## InAl3P4 (P-43m), Sc on Al's site, an ordered alloy
DFT-r2SCAN results
Bader charge on Sc for defect charge state q = 0: 1.74 e